Within r2SCAN meta-GGA, La(OH)2F [P21/m] is found to have a mean Bader charge on lanthanum atoms of 2.30 e, a mean Bader charge on oxygen atoms of -1.28 e, a mean Bader charge on hydrogen atoms of 0.55 e and a mean Bader charge on fluorine atoms of -0.82 e.

Y5Ni2Zn [I4/mcm] was studied in r2SCAN meta-GGA, where its mean Bader charge on yttrium atoms equals 1.26 e, its mean Bader charge on nickel atoms equals -2.06 e and its mean Bader charge on zinc atoms equals -2.12 e.